{"compound": "Ti₃Se₄", "space_group": "P6₃/m", "system": "P_Se center (4-fold site), 1/16 substitution", "method": "GFN1-xTB (tight binding)", "remark": "doubtful: it relaxed to a cell whose proportions differ from the given one's by over 8%", "N(E) within ~0.4 eV of EF [states/eV per atom]": 2.276}
{"compound": "InAl₂PAs₂", "space_group": "Imm2", "system": "(100)-oriented surface, t_film = 8.2 Å", "method": "GGA-PBE", "mean distance to the closest neighbouring atom [Å]": 2.449, "film thickness t from the outermost nuclear positions [Å]": 6.725, "shortest nearest-neighbor distance [Å]": 2.350}
{"compound": "K₂NaSbS₄", "space_group": "I-42m", "method": "r²SCAN", "volume [Å³ per atom]": 26.9}
{"compound": "CsCNS", "system": "(100) slab, thickness of about 8 Å, with substitution of the outermost S by Te", "method": "GGA-PBE", "E_vac − E_VBM [eV]": 5.14}